## NiPtSnO6 (P42nm)
r2SCAN+U results
states at the Fermi level: 0.18 per eV per atom

## YAgZn3 (Cmcm)
r2SCAN results
bulk modulus: 86 GPa

## MoFeIr2 (I4/mmm)
r2SCAN results
net magnetic moment: 0.66 μB per atom

## CsCe2Br6 (No. 162)
r2SCAN+U results
volume: 46.2 Å³ per atom